Computed values

LaGaAl3 in I4mm, (1 0 0) face, 10.6 Å film; DFT-r2SCAN (remark: doubtful); electronic DOS in a window of about ±0.2 eV centered on the Fermi energy 0.482 states/eV per atom
SrCa2Zn9 in R-3m; DFT-HSE06; theoretical bandgap 0.00 eV